| Crystal | System | Method | Remark | Segregation energy to the 4th atomic layer from the 6th (negative = energetically favored) [eV] |
|---|---|---|---|---|
| bare (111)B face of GaAs reconstructed with 2×2 periodicity | neutral Ge atom on Ga's site, A = 1.66 nm² per surface cell | RPBE//r²SCAN+rVV10 | r2SCAN+rVV10 missed its lab check; a structure isn't fully relaxed; includes a rearrangement of the surface; its electronic state is in doubt | -0.15 |